Computed values

Compound; Symmetry; Theory; Median photon energy of the optical transitions [eV]
CdLa2O4; Cmce, orthorhombic; HSE06; 9.049
SrW2O6; C2/m; r²SCAN-L; 5.836